Calculated properties

When Al-terminated Ni2Al3(10-11) with an adlayer of O atoms (surface cell area 1.21 nm²) is calculated with RPBE//rev-vdW-DF2 (remark: not checked against measurements; the surface itself rearranges), the average formation energy per adsorbate with respect to O2 gas, 6.6 adsorbates/nm² is -4.07 eV and the average formation energy per adsorbate with respect to O2 gas, 12.4 adsorbates/nm² is -3.93 eV.
When a CH adlayer on the Al/Cu-terminated (001) surface of η2-CuAl (axis setting b < c < a) (surface cell area 1.23 nm²) is calculated with rev-vdW-DF2 (remark: not checked against measurements), the adlayer formation energy per adsorbate at 0.8/nm², with gaseous CH4 and H2 as reference states is 1.37 eV and the adlayer formation energy per adsorbate at 4.1/nm², with gaseous CH4 and H2 as reference states is 1.42 eV.
We ran rev-vdW-DF2 on layer of F adatoms on the (100) surface of Ir (surface cell area 1.19 nm²) and found that its average formation energy per adsorbate with respect to F2 gas, 15.9 adsorbates/nm² is -2.26 eV, its average formation energy per adsorbate with respect to F2 gas, 18.5 adsorbates/nm² is -2.00 eV and its average formation energy per adsorbate with respect to F2 gas, 21.0 adsorbates/nm² is -1.70 eV.
When an adlayer of NH on Al/Cu-terminated θ-CuAl2(101) (1.41 nm² cell) is calculated with optB88-vdW//rev-vdW-DF2 (remark: not checked against measurements; the surface itself rearranges), the adlayer formation energy per adsorbate at 10.7/nm², with gaseous NH3 and H2 as reference states is -0.90 eV and the adlayer formation energy per adsorbate at 12.8/nm², with gaseous NH3 and H2 as reference states is -0.87 eV.